DFT results

HSE12s run on NiAgSn (I4/mmm) finished: volume = 17.6 A^3/atom
r²SCAN+D3(BJ)-ATM run on rhombohedral ordered Mg0.2Cd0.8Se (R3m, rhombohedral), +2.4% biaxial strain in the (0001) plane, other dimensions held finished: computed Eg = 1.23 eV
GGA-PBEsol run on orthorhombic GeHfO4 (Cmmm, orthorhombic) finished: hole effective mass mh* harmonically averaged over directions = 1.647 m_0, G_VRH = 114.2 GPa, aggregate Young's modulus Y (VRH) = 293.3 GPa, Poisson's ratio (Voigt–Reuss–Hill average) = 0.284, longitudinal sound speed in the polycrystalline material = 6.904 km/s
r²SCAN run on BaSrCuO2Se (I4/mmm) (remark: without LO-TO splitting) finished: highest phonon wavenumber at q = 0 (without LO–TO splitting) = 475 1/cm